First-principles data

Compound  Space group  Theory  Result
SrIrInGa  R3m  r2SCAN meta-GGA  absolute value of the nuclear quadrupole coupling constant of iridium 439 MHz; max. NQR freq. (Ir) 219 MHz
Sr2PdAuAs2  P-6m2  r2SCAN meta-GGA  absolute value of the nuclear quadrupole coupling constant of gold 520 MHz; max. NQR freq. (Au) 260 MHz
HgSrAs2O7  P-1  r2SCAN meta-GGA  absolute value of the nuclear quadrupole coupling constant of mercury 198 MHz; max. NQR freq. (Hg) 104 MHz
Mg4IrAu2  R-3m  r2SCAN meta-GGA  absolute value of the nuclear quadrupole coupling constant of gold 71.6 MHz; max. NQR freq. (Au) 35.8 MHz
ZnIrLaGe2  I-4m2  r2SCAN meta-GGA  absolute value of the nuclear quadrupole coupling constant of iridium 155 MHz; max. NQR freq. (Ir) 77.3 MHz
Ni2Pd6Au  C2/m  r2SCAN meta-GGA  absolute value of the nuclear quadrupole coupling constant of gold 35.1 MHz; max. NQR freq. (Au) 18.5 MHz
Pd4NiCo  C2/m  r2SCAN meta-GGA  absolute value of the nuclear quadrupole coupling constant of nickel 5.68 MHz; max. NQR freq. (Ni) 3.07 MHz
AuCsH4  C2/c  r2SCAN meta-GGA  absolute value of the nuclear quadrupole coupling constant of gold 1295 MHz; max. NQR freq. (Au) 648 MHz
AuPdLaGe2  P4/nmm  r2SCAN meta-GGA  absolute value of the nuclear quadrupole coupling constant of gold 148 MHz; max. NQR freq. (Au) 74.1 MHz
AlAuNb2  P4/mmm  r2SCAN meta-GGA  absolute value of the nuclear quadrupole coupling constant of gold 308 MHz; max. NQR freq. (Au) 154 MHz
IrNi9Co2  P4/mmm  r2SCAN meta-GGA  absolute value of the nuclear quadrupole coupling constant of iridium 65.0 MHz; max. NQR freq. (Ir) 32.5 MHz
LaIrSi2  Cmcm  r2SCAN meta-GGA  absolute value of the nuclear quadrupole coupling constant of iridium 77.1 MHz; max. NQR freq. (Ir) 44.0 MHz
HgC10N2H8Br2  Cmmm  r2SCAN+rVV10  absolute value of the nuclear quadrupole coupling constant of mercury 259 MHz; max. NQR freq. (Hg) 131 MHz
IrNaK2O4  I-4  r2SCAN meta-GGA  absolute value of the nuclear quadrupole coupling constant of iridium 431 MHz; max. NQR freq. (Ir) 215 MHz
Ga2Ca2Ba  C2/m  r2SCAN meta-GGA  absolute value of the nuclear quadrupole coupling constant of calcium 2.21 MHz; max. NQR freq. (Ca) 0.458 MHz; main component V_zz of the EFG tensor at Ga 4.34 ×10²¹ V/m²; quadrupole asymmetry parameter for gallium 0.19; absolute value of the nuclear quadrupole coupling constant of gallium 17.9 MHz; max. NQR freq. (Ga) 9.02 MHz
LiAuThTe3  Cmcm  r2SCAN+rVV10  absolute value of the nuclear quadrupole coupling constant of gold 11.8 MHz; max. NQR freq. (Au) 5.91 MHz
ScHgRbTe3  Cmcm  r2SCAN+rVV10  absolute value of the nuclear quadrupole coupling constant of mercury 110 MHz; max. NQR freq. (Hg) 61.2 MHz
AuCuPd2  R3m  r2SCAN meta-GGA  absolute value of the nuclear quadrupole coupling constant of gold 42.3 MHz; max. NQR freq. (Au) 21.2 MHz
VTaSr2O6  P21/c  r2SCAN+U  absolute value of the nuclear quadrupole coupling constant of tantalum 884 MHz; max. NQR freq. (Ta) 184 MHz; main component V_zz of the EFG tensor at V -8.90 ×10²¹ V/m²; quadrupole asymmetry parameter for vanadium 0.14; absolute value of the nuclear quadrupole coupling constant of vanadium 11.2 MHz; max. NQR freq. (V) 2.39 MHz
AuPt3Ca2Ge4  P-4m2  r2SCAN meta-GGA  absolute value of the nuclear quadrupole coupling constant of gold 89.5 MHz; max. NQR freq. (Au) 44.8 MHz
MnBaC  P4/nmm  r2SCAN+rVV10  absolute value of the nuclear quadrupole coupling constant of manganese 42.5 MHz; max. NQR freq. (Mn) 12.7 MHz; main component V_zz of the EFG tensor at C 0.85 ×10²¹ V/m²; quadrupole asymmetry parameter for carbon 0.00
HfHgCsTe3  P-1  r2SCAN+rVV10  absolute value of the nuclear quadrupole coupling constant of mercury 212 MHz; max. NQR freq. (Hg) 109 MHz; quadrupole asymmetry parameter for hafnium 0.07
Ga2AuSrGe  Imm2  r2SCAN meta-GGA  absolute value of the nuclear quadrupole coupling constant of gold 87.7 MHz; max. NQR freq. (Au) 49.1 MHz
Au2Pd5La  I4/mmm  r2SCAN meta-GGA  absolute value of the nuclear quadrupole coupling constant of gold 4.89 MHz; max. NQR freq. (Au) 2.44 MHz